HSE06 ΔSCF on r2SCAN+rVV10 geometries gives an F atom (in F3S; bonded to S, and to Hf of the surface; F-S 1.82 Å, F-surface Hf 2.25 Å) of reacted SF4 (split into F3S (on Hf and O) and F (on Hf)) on pristine monoclinic HfO2(-111) (coverage 0.76 per nm²) (remark: its lab check passed, but had no case like this; other products may be lower) a F 1s BE (vs. E_vac of the adsorbate-free surface, one-point calibration to experiment) of 691.08 eV.